Computed values

V3Te4Se2 [Cm] / LDA / mean density of states in a window of roughly ±0.4 eV centred on EF 0.672 states/eV per atom
CaPd2GeSi [P4/nmm], neutral vacant Pd site (5-fold site), 30-atom supercell, elemental reference states / HSE06 (remark: doubtful: it includes the strain energy of another functional's geometry) / E_f 1.87 eV